{"compound": "hydroxylated monoclinic HfO2(-111), with 2.3 terminal OH and 2.3 bridging OH per nm², after adding 6.1 HF per nm²", "system": "one impact of a neutral 25 eV Ar atom, incident along the normal, aimed at a point 0.1 Å from the highest Hf atom, on a line that passes 1.56 Å from H 0.9 Å above the top and 1.62 Å from H 0.8 Å above the top, slab at 0 K, depths below the host's highest atom, negative above it", "method": "r²SCAN molecular dynamics", "remark": "the total energy wasn't well conserved; one trajectory, not a mean", "kinetic energy of the slab (at 403.7 fs) [eV]": 5.87}